First-principles data

formula, symmetry, functional, evGW0 direct band gap [eV]
InAl(BO3)2, R32, evGW0 from r²SCAN, 7.31